Calculated properties

Calculations on Sn6Te3Se2 [C2/m, #12] with AM05 (remark: doubtful: it includes the strain energy of another functional's geometry) yield a mixing enthalpy with respect to C2/m Sn6Se5 and C2/m Sn6Te5 of -5.845 meV/atom.